Computed values

* Ba2NiPtO6 (space group P3m1): mBEEF (remark: doubtful) hole mass (harmonic mean over directions) 3.102 m_e
* LaAlGeN2O2 (space group P3m1): PBEsol hole mass (harmonic mean over directions) 1.390 m_e
* Li4OBr2 (space group I4/mmm), +1% biaxial strain in the (110) plane: AM05 (remark: doubtful) hole mass (harmonic mean over directions) 1.780 m_e
* NiO (space group R-3m), -0.75% uniaxial strain along [1-100]: PBEsol+U hole mass (harmonic mean over directions) 0.912 m_e, largest spin moment on one atom 1.716 μB, energy relative to the unstrained cell 0.477 meV/atom, uniaxial stress, positive in tension -2.007 GPa [experiment: unstrained NiO (rhombohedral, R-3m): ordered moment = 2 μB (for Ni, neutron diffraction); unstrained NiO (rocksalt, Fm-3m): hole mass = 6 m_e]
* ScInS2 (space group P63/mmc), +0.5% biaxial strain in the (10-10) plane: r2SCAN+rVV10+SOC hole mass (harmonic mean over directions) 0.291 m_e, energy relative to the unstrained cell 0.406 meV/atom, mean in-plane stress, positive in tension 0.583 GPa
* B7NP6 (space group I-4m2): GFN1-xTB (tight binding) hole mass (harmonic mean over directions) 0.297 m_e, shear modulus (Hill average) 131.2 GPa, Young's modulus (Hill average) 315.3 GPa, elastic constant C11 380.7 GPa, elastic constant C12 43.45 GPa
* C5H9Cl4Hg2NO2 (space group P1): LDA (remark: doubtful) hole mass (harmonic mean over directions) 7.445 m_e
* LiCaBN2 (space group I-4m2): HSE06 (remark: doubtful) hole mass (harmonic mean over directions) 2.953 m_e